First-principles data

tetragonal HfSF₂ (P4/mmm); DFT (PBEsol); C33: 340.8 GPa; C44: 24.55 GPa; Poisson's ratio ν_H in the Hill approximation: 0.297; isotropic aggregate V_P: 5.708 km/s; S-wave velocity of the polycrystalline material: 3.066 km/s; elastic Debye temperature θ_D: 372.2 K
lonsdaleite (C) (P6₃/mmc); DFT (PBE); C33: 1292 GPa; C44: 465.1 GPa
hexagonal WNbS₄ (P6̄m2), in the unit cell of NbWSe₄; rVV10; C33: 9.73 GPa; C44: 5.66 GPa
InBi (P4/nmm); WC; C33: 41.45 GPa; C44: 28.16 GPa